Computed values

- KPbSb [P63/mmc]: hybrid DFT (HSE06) theoretical lowest direct bandgap 0.38 eV